Calculated properties

Calculations on trigonal neodymium dioxymonocyanamide (P-3m1, trigonal) with r2SCAN+rVV10 yield a formation energy of -2.31 eV/atom.
Calculations on monoclinic germanium arsenide (C2/m, monoclinic) with rev-vdW-DF2 yield a volume of 23.7 Å³/atom.
Calculations on tetragonal FeMnKAs2 (I-4m2, tetragonal) with r²SCAN yield a formation energy of -0.51 eV/atom.
Calculations on tetragonal europium(II) sulfate (I41/amd, tetragonal) with r2SCAN+U, with Eu²⁺ and U = 5 eV yield a position of the lowest empty 4f level by r2SCAN+U of 13.4 eV and a position of the highest filled 4f level by r2SCAN+U of 2.6 eV.
Calculations on cubic Ir4CeLa (F-43m, cubic) with r²SCAN yield a largest atomic moment of 0.74 μB, a magnetisation of 0.08 T, a size of the spin polarisation at Fermi level of 66 % and a lead of parallel spins over the best other order of 0.0 meV per magnetic atom.
With r²SCAN, we obtain for NaTaSb2O6 (P-31c) a volume of 16.9 Å³/atom.
With r2SCAN+rVV10, we obtain for hexagonal ordered ZrBr1.5Cl1.5 (P-62m, hexagonal) a magnetic moment of 0.00 μB/atom.
With r2SCAN+U, we obtain for tetragonal CoCsF5 (P4/m, tetragonal) a formation energy of -2.17 eV/atom.